Task: estimate the MPB, on r²SCAN with the gap of HSE06 result for AgGeTe3Y in R3m.
Answer: smallest distance between the centers of two waveguides for 1550 nm light 1034 nm

Q: What does MPB, on r²SCAN with the gap of HSE06 give for CuGaSi2As4 in I-4?
A: The smallest distance between the centers of two waveguides for 1550 nm light is 953 nm.

Q: What does MPB, on r²SCAN+rVV10 with the gap of HSE06 give for IrLiSnTi in F-43m?
A: The smallest distance between the centers of two waveguides for 1550 nm light is 794 nm.

Q: What does MPB, on r²SCAN with the gap of HSE06 give for AgAlGe2P4 in I-42m?
A: The smallest distance between the centers of two waveguides for 1550 nm light is 971 nm.